Simulation summary

1. W2Ni (space group I4/mcm): AM05 (remark: without LO-TO splitting) top zone-centre optical mode 371 cm⁻¹
2. Hg1 Mg2 S4 Zn1 (space group #156): HSE06 (remark: without LO-TO splitting) top zone-centre optical mode 383 cm⁻¹
3. L10 VPt: MEAM (force field) (remark: without LO-TO splitting) top zone-centre optical mode 408 cm⁻¹
4. Cu4 Hf1 Mg1 (space group #216): PBEsol (remark: without LO-TO splitting) top zone-centre optical mode 324 cm⁻¹
5. Cu4 In1 Mn1 (space group #216), uniaxially strained by +3% along [110], zero transverse strain: PBEsol (remark: without LO-TO splitting) top zone-centre optical mode 327 cm⁻¹
6. 15R-SiC, +1.6% axial strain in the [112̄0] direction: r2SCAN (remark: without LO-TO splitting) top zone-centre optical mode 939 cm⁻¹ [experiment: unstrained SiC (15R, R3m): highest zone-centre phonon 965 cm⁻¹ (Raman)]
7. Ag1 Au2 Sn1 (space group #123): PBEsol (remark: without LO-TO splitting) top zone-centre optical mode 155 cm⁻¹
8. Al4N3P (space group Cm): r2SCAN (remark: without LO-TO splitting) top zone-centre optical mode 664 cm⁻¹
9. Ir1 Mn1 Te1 (space group #216): r2SCAN (remark: without LO-TO splitting) top zone-centre optical mode 186 cm⁻¹
10. Ga2Sb4N3As3 (space group Pmm2), on the lattice of Ga2Al4N3As3: r2SCAN (remark: without LO-TO splitting) top zone-centre optical mode 689 cm⁻¹
11. Cu1 Pd1 V2 (space group #123): PBEsol (remark: without LO-TO splitting) top zone-centre optical mode 260 cm⁻¹
12. CdCo2P2 (space group I4/mmm), -0.75% biaxial strain in the (100) plane: r2SCAN (remark: without LO-TO splitting) top zone-centre optical mode 470 cm⁻¹
13. Ba1 Mg2 O3 (space group #71), at a pressure of 12 GPa: r²SCAN+D3(BJ) (remark: without LO-TO splitting) top zone-centre optical mode 628 cm⁻¹
14. Ba1 Ca1 Li2 Zn2 (space group #164): PBEsol (remark: without LO-TO splitting) top zone-centre optical mode 309 cm⁻¹
15. As1 Lu1 O1 Zn1 (space group #129): PET-MAD-S 1.6 (machine-learned potential) (remark: without LO-TO splitting) top zone-centre optical mode 535 cm⁻¹
16. Ba1 Po3 S1 Sr5 Te2 (space group #8): PBEsol (remark: without LO-TO splitting) top zone-centre optical mode 165 cm⁻¹
17. Gd3 N1 Sc1 (space group #221): HSE06 (remark: without LO-TO splitting) top zone-centre optical mode 240 cm⁻¹
18. Hg2 Ni1 Rh1 (space group #123): PBEsol (remark: without LO-TO splitting) top zone-centre optical mode 204 cm⁻¹
19. Hf1 Pt1 Se6 Sn1 (space group #146), biaxial ε∥ = -1.2%, (0001) plane: rVV10 (remark: without LO-TO splitting) top zone-centre optical mode 213 cm⁻¹
20. As2 Ge2 Nb1 Zr1 (space group #99): HSE06 (remark: without LO-TO splitting) top zone-centre optical mode 271 cm⁻¹
21. Si1 Ti1 Zn2 (space group #123), biaxial ε∥ = -1%, (001) plane: SOGGA (remark: without LO-TO splitting) top zone-centre optical mode 368 cm⁻¹
22. ScAlNAs (space group R3m), on the lattice of GaAlNAs: PET-OMat-S (machine-learned potential) (remark: without LO-TO splitting) top zone-centre optical mode 694 cm⁻¹
23. Ag1 La5 (space group #123), (110) biaxial strain, ε∥ = +3%, ε⊥ = 0: PBEsol (remark: without LO-TO splitting) top zone-centre optical mode 97 cm⁻¹
24. NiB (space group Cmcm), +3% shear strain between [010] and [100]: r2SCAN (remark: without LO-TO splitting) top zone-centre optical mode 796 cm⁻¹